First-principles data

superlattice of alternating (111) layers of perovskite SrTiO3 and SrZrO3, alternating 2 and 2 cation planes, zero stress, space group Pc | DD-PBE0 on r²SCAN+rVV10 geometries (remark: not checked against measurements) | calculated band gap 4.3 eV
V-doped polar orthorhombic (Pca2_1) Hf0.5Zr0.5O2 with V on 12.5% of the cation sites and compensating vacancies on 3.12% of the cation sites, zero external stress, single Zr14Hf13V4O64 SQS cell, concerted ferroelectric switching by O migration across the cation layers via Pbcm | HSE06 on r²SCAN+rVV10 geometries | calculated band gap (at the transition state) 3.0 eV
polar orthorhombic (Pca21) HfO2 with Al on 6.25% of the cation sites and compensating vacancies on 1.56% of the O sites, clamped to the polar phase's (001) plane at -3% biaxial strain, in its own lowest orientation, one quasi-random Hf30Al2O63 cell | r²SCAN+rVV10 (remark: not checked against measurements) | calculated band gap (counting any defect levels) 4.2 eV
polar orthorhombic HfO2 (space group Pca2_1) with compensating V_O on 3.12% of O sites and Sr on 6.25% of cation sites, the dopants filling adjacent cation planes normal to the b axis in turn, homogeneous switching via polar/spacer layer exchange, stress-free Hf30Sr2O62 cell | HSE06 on r²SCAN+rVV10 geometries | calculated band gap (at the transition state) 5.0 eV
head-to-tail 90° (011) wall in oIII-phase (Pca21) Hf0.75Zr0.25O2, a twin that exchanges b and c, by the operation (a,c,-b), cations ordered with one Zr in each 12-atom cell | r²SCAN+rVV10 (remark: not checked against measurements) | calculated band gap (of a single domain, on the supercell's k-mesh) 4.7 eV | calculated band gap (with the walls, on the supercell's k-mesh) 4.2 eV | valence band edge relative to the single-domain value 0.07 eV | ΔE_c relative to a single domain -0.40 eV | size of the potential step across the wall 0.39 eV
perovskite-phase SrTiO3 with Ba occupying 4 of the Sr sites in 8 formula units, one quasi-random cell, (111) film at +2% biaxial strain, space group Cc | r²SCAN+rVV10 (remark: not checked against measurements; for one orientation of the dopants) | calculated band gap 2.7 eV
tetragonal (P42/nmc) ZrO2 doped with V on 12.5% of the cation sites and charge-compensating vacancies on 3.12% of the cation sites, relaxed lattice parameters and positions (zero stress), one Zr27V4O64 SQS, no configurational averaging | HSE06 on r²SCAN+rVV10 geometries (remark: not checked against measurements; the tetragonal cell is distorted, and is tetragonal only on average) | calculated band gap (counting any defect levels) 3.6 eV
In-doped rocksalt Ga0.75Sc0.25N with 8.33% of the cation sites substituted, relaxed lattice parameters and positions (zero stress), one Ga32Sc12In4N48 SQS, no configurational averaging | HSE06 on r²SCAN+rVV10 geometries (remark: this method missed its lab check) | calculated band gap (counting any defect levels) 2.5 eV
polar orthorhombic (Pca21) ZrO2 with uncompensated vacancies on 3.12% of the O sites, (111) film at +2% biaxial strain, Zr32O62 cell | PBEsol (remark: not checked against measurements) | calculated band gap (counting any defect levels) 1.2 eV
perovskite compound SrHfO3, epitaxial (111) film, -2% in-plane biaxial strain, P21/c symmetry | DD-PBE0 on r²SCAN+rVV10 geometries (remark: not checked against measurements) | calculated band gap 6.4 eV
rhombohedral Nb3I8 (triniobium octaiodide) (R-3m) | optB88-vdW//rev-vdW-DF2 (remark: open d shells are described poorly without a U; on a k-mesh that can miss the band edges) | calculated band gap 0.1 eV
AlN with dual cation substitution by Zn (6.25%) and Mo (2.08%) in the layered-hexagonal (h-BN-type) phase, layers held planar, relaxed lattice parameters and positions (zero stress), one Al44Zn3MoN48 SQS, no configurational averaging | HSE06 on r²SCAN+rVV10 geometries (remark: this method missed its lab check) | calculated band gap (counting any defect levels) 1.5 eV